Simulation summary

Calculations on substitutional N on the O site (site 1 of 3) in orthorhombic CaSeO4 (calcium selenate) (space group Cmce, #64) (1 in 16) with r²SCAN+rVV10 yield a computed electronic gap between occupied and empty levels of 1.530 eV.
With r²SCAN+D3(BJ), we obtain for a two-dimensional (2D) nanosheet of orthorhombic BiSbSe3 (space group Pmn21, #31) (2 layers) an average nearest-neighbour interatomic distance of 2.686 Å, a thickness t measured between outermost atomic centres of 11.42 Å and a mean spacing of neighbouring layers of 6.111 Å.
With SevenNet-l3i5 (machine-learned potential), we obtain for tetragonal Ir5Fe4V4 (space group I4/m, #87) an elastic stiffness c44 of 140.3 GPa, a ν_VRH of 0.368, a polycrystalline longitudinal elastic wave velocity vl of 4.931 km s⁻¹, a S-wave velocity of the polycrystalline material of 2.254 km s⁻¹ and a ΘD (elastic) of 321.6 K.
With PET-OMAD-S (machine-learned potential), we obtain for monoclinic ordered Hf0.75Zr0.25Si2 (space group Cm, #8) a S-wave velocity of the polycrystalline material of 3.525 km s⁻¹ and a ΘD (elastic) of 460.5 K.